gaseous TeMe(NiPr2), name: (diisopropylamido)(methyl)tellurium by binary-encounter-Bethe (BEB) theory on Hartree-Fock orbitals with an ωB97M-V threshold (remark: not checked against measurements) -> Maxwellian-averaged ionization rate coefficient at an electron temperature of 2 eV 1.3e-15 m³/s, Maxwellian-averaged ionization rate coefficient at an electron temperature of 3 eV 7.6e-15 m³/s, Maxwellian-averaged ionization rate coefficient at an electron temperature of 5 eV 4.1e-14 m³/s, Maxwellian-averaged ionization rate coefficient at an electron temperature of 10 eV 1.9e-13 m³/s
Mg3CdTe4 (space group P-43m), Zr-on-Cd substitution, ordered phase of the alloy by r2SCAN+rVV10 (remark: the spin is unsure) -> no. of unpaired electrons for defect charge +2 0.0, no. of unpaired electrons for defect charge +1 1, no. of unpaired electrons for defect charge 0 2, μ_Zr in the PAW sphere at defect charge state q = +1 0.68 μ_B, μ_Zr in the PAW sphere at defect charge state q = 0 1.22 μ_B
clean Ta(110), surface Ta atom (bonded to 14 Ta, and to N of the adsorbate; 2.2 Å below the adsorbate-free surface's top heavy atom) beside adsorbed atomic N, adsorption density 0.81 nm⁻² by PBEsol ΔSCF on r2SCAN+rVV10 geometries -> BE(Ta 4f7/2) relative to the Fermi edge with single-line experimental calibration 21.98 eV, tantalum 4f7/2 core-electron binding energy shift (ΔCEBE) from the same level in the substrate 0.42 eV
entrance complex for the Hf(CH3O)3(HCHO) + HF abstraction channel of the gas-phase F + Hf(CH3O)4 reaction, 2S+1 = 2 by PBE0-D3(BJ)//ωB97X-D3(BJ) (remark: not checked against measurements) -> 298 K enthalpy referenced to the isolated reactants -221.9 kJ mol⁻¹
near-interface In_As in the HfO2/In-terminated InAs(001) system, 1.1 Å into the InAs from interface 2, the lower cation-terminated (001) face of InAs against HfO2, at a site bonded to 4 In by TASK (remark: one site in one model; the same calculation in HSE06 missed its lab check) -> effective Hubbard correlation energy U of the defect at charge -1 0.17 eV
Ge, complex of Si at a substitutional site and Si at a substitutional site, at the measured lattice, charge 0, atom: Si with 1 Si at 2.37 Å and 3 Ge at 2.41 Å, part of the defect by r2SCAN ΔSCF (remark: such values missed their lab check; one k-point can split like atoms by about 0.3 eV; the frozen core may make Si's shifts 10 to 20% too large) -> Si 2p core-level binding energy shift relative to substitutional Si on the Ge site in charge state 0 -0.01 eV, initial-state Si 2p binding-energy shift with respect to the Si_Ge defect with charge 0 -0.04 eV, Si 2p XPS shift due to final-state effects (referenced to silicon substituting for germanium in the 0 charge state) 0.03 eV
N2O* → N2* + O* on Ru(0001) with 1.3 hfac ligands per nm² preadsorbed, 1.59 nm² cell, hfac: hexafluoroacetylacetonate by RPBE//rev-vdW-DF2 -> activation energy (Ea) relative to the adsorbed reactant state 0.21 eV, activation energy of the reverse reaction from the separately adsorbed products 3.33 eV, transition-state energy relative to the gas-phase reactant 0.10 eV
wurtzite GaN with Sr on 12.5% of the cation sites and Zr on 12.5% of the cation sites, stress-free, one quasi-random Ga36Sr6Zr6N48 cell, uniform polarization reversal through the layered hexagonal structure by GGA-PBEsol (remark: the same calculation in r2SCAN+rVV10 missed its lab check; real films switch at far lower fields) -> ideal coercive field from the steepest point of the switching energy profile, forward 26.5 MV/cm, intrinsic coercive field from the maximum slope of the switching path, backward 26.2 MV/cm
layered hexagonal AlN alloyed with Ga and Lu (16.7% and 16.7% of the cation sublattice, respectively), flat layers imposed, 0 GPa, Al32Ga8Lu8N48 quasirandom supercell, single configuration by HSE06 on r2SCAN+rVV10 geometries (remark: this method missed its lab check) -> computed energy gap (counting any defect levels) 3.40 eV
β-phase Si3N4(0001) carrying 6.0 NH2 and 6.0 NH per nm², subsequently modified by 0.7 added HF per nm², recoil ejection of SiF(NH2) from the surface, SiF(NH2) launched as a whole with 13.35 eV along the outward normal, its Si having 2 bonds to surface N and lying 1.57 Å below the outermost atom, 1.50 nm² surface cell, T = 0 K, single trajectory by r2SCAN molecular dynamics (remark: may be off, as the trajectory didn't conserve energy well) -> PE gain (t = 184.28 fs) 8.05 eV, PE gain (t = 237.38 fs) 8.50 eV
polar orthorhombic (Pca21) HfO2 with Sr on 6.25% of the cation sites and Ta on 12.5% of the cation sites, stress-free, one quasi-random Hf26Ta4Sr2O64 cell, uniform polarization reversal through the tetragonal structure by r2SCAN+rVV10 (remark: not checked against measurements) -> ferroelectric switching barrier 60.6 meV per formula unit, energy of the switched state referenced to the as-built state, dopants staying on the same sites -17.1 meV per formula unit, half the switched polarization along c 50.9 μC cm⁻²
an O vacancy near the interface of HfO2/SiO2 on Si(001) (model 2), 3.7 Å into the amorphous HfO2 from interface 3, the second interface of SiO2 with HfO2, at a site bonded to 3 Hf by HSE (remark: one site in one model; shallow levels aren't counted; a lower structure may be missing) -> charge state stable for all Fermi levels in the Si band gap 2 e
amorphous HfO2 surface at a coverage of 6.7 OH per nm², surface Hf atom (bonded to 6 O, and to N of the adsorbate; 3.2 Å below the adsorbate-free surface's top heavy atom) beside intact adsorbed HNEt2, adsorption density 0.84 nm⁻² by r2SCAN on r2SCAN+rVV10 geometries (remark: one small patch, and a learned potential made the glass) -> ground-state QTAIM charge of Hf 2.62 e, q_Bader(Hf) with the core hole (hole charge included) 2.76 e
Ti(N(CH3)2)Cl adsorbed on Si/Ti-terminated Ti5Si3(0001) by rev-vdW-DF2 (remark: the program warned about an electronic state) -> net Bader charge of the adsorbate 0.02 e, adsorbate-induced work function change, one adsorbate per 1.44 nm² -0.45 eV, highest harmonic vibrational frequency of the adsorbate 3024 cm⁻¹
Si3Ge (P-4m2) with Zn on 2.08% of the Si sites (7.5×10²⁰ cm⁻³), ordered alloy, periodic array of neutral dopants, site beside 2 Si and 2 Ge, at the undoped r2SCAN lattice, site symmetry mm2, no spin-orbit coupling by HSE06 on r2SCAN geometries (remark: not checked against measurements; another form is close in energy, and other methods may prefer it) -> hole Fermi energy (Ev − EF) with the acceptors replaced by host atoms and their holes compensated by jellium 0.446 eV
GaAl3P4 (space group P-43m), Pt on Ga's site, an ordered alloy by r2SCAN with HSE06 band edges -> minimum stable charge q_min -2 e
reaction TaH2(NH3)Cp2* → TaH2Cp2* + NH3* on N-terminated ε-TaN(10-11) by RPBE//rev-vdW-DF2 (remark: an adsorbate's ring lies on the surface, and has nearly left its metal) -> activation energy (Ea) relative to the adsorbed reactant state 0.44 eV
TaB2 (space group P6/mmm), Nb at an interstitial site by optB86b-vdW on r2SCAN geometries (remark: not checked against measurements; it pushes an atom of Ta off its site) -> dissolution energy of Nb, referenced to bulk Nb 10.80 eV
zircon-type ZrSiO4, B-on-Si substitution by DD-RSH-CAM (remark: the carriers may be the host's own; a charge may not be stable; a further charge may be stable; this method missed its lab check) -> most positive stable charge state 2 e
ferroelectric Pca21-phase Hf0.5Zr0.5O2 with uncompensated V_O (3.12% of O sites), biaxially strained (-2%) (001) film, single Hf16Zr16O62 SQS, coherent polarization reversal, O-crossing path through Pbcm (cation planes traversed) by LDA (remark: the same calculation in r2SCAN+rVV10 missed its lab check; real films switch at far lower fields) -> ideal coercive field from the steepest point of the switching energy profile, forward 18.6 MV/cm, intrinsic coercive field from the maximum slope of the switching path, backward 18.3 MV/cm
solid Cr(C13H14)(CO)3 (C13H14 has SMILES C=CCC1=C(C)Cc2ccccc21), molecular crystal, space group P21/c, 4 formula units per primitive cell by r2SCAN-D4//rev-vdW-DF2 (remark: the same calculation in rev-vdW-DF2 missed its lab check on differences between like compounds) -> magnitude of the static lattice energy (vibrations neglected) 122.5 kJ mol⁻¹, heat of sublimation at 298 K (approximated as static energy − 2RT) 117.6 kJ mol⁻¹, D4 dispersion correction to the static sublimation energy 67.9 kJ mol⁻¹
missing O atom with 2 H atoms added, near the boundary of amorphous ZrO2 on amorphous Al2O3, 0.1 angstroms inside the Al2O3 (amorphous) from interface 1 by r²SCAN (remark: one site in one model; a metastable level in HSE06; the passivant doesn't stay bonded at the defect; the defect moves or rebonds away from this site; its depth differs with its charge; the same calculation in HSE06 missed its lab check) -> Fermi level above the amorphous ZrO2 VBM at which charge states +4 and +3 have equal formation energy 3.20 eV
SiC (space group F-43m), He interstitial at the Si-core Lomer dislocation, Burgers vector 1/2⟨110⟩, line along ⟨110⟩, glide plane (001), core structure: 5/7 ring, one defect per 12.3 Å of line by r²SCAN (remark: the crystal between the cell's cores is strongly sheared) -> He nearest-neighbour distance at the dislocation core (q = 0) 2.28 Å, Löwdin charge on He at the dislocation core in charge state 0 0.08 e, distance from the dislocation core center to the most stable site, q = 0 1.0 Å, Voronoi excess volume, before segregation, of its most favourable core site at charge 0 16.9 %
amorphous Si2N2O with 1.7 NH2, 3.4 OH and 3.4 NH per nm², etch step (*O)SiF3 + HF(g) + HF(g) → *OH + HF(g) + SiF4(g) (HF breaking the last Si-O back bond, with a second HF as the proton's relay; once the site has reacted with 2 HF; the site also has a dative bond to *NH2), at the Si that starts bonded to F at 1.64, F at 1.64, F at 1.67, N at 1.75 and O at 1.77 Å, whose 1.77 Å bond breaks, 1.18 nm² cell by RPBE//r2SCAN+rVV10 (remark: not checked against measurements; a proton is already shared or passed in the adsorbed state; one patch of a glass that a learned potential made; one site of one small amorphous model; other bonds change too; the reference surface relaxed to a lower form; the surface is metastable, as it has a lower form) -> pre-reaction coadsorption energy of the two molecules (negative values indicate binding) -0.80 eV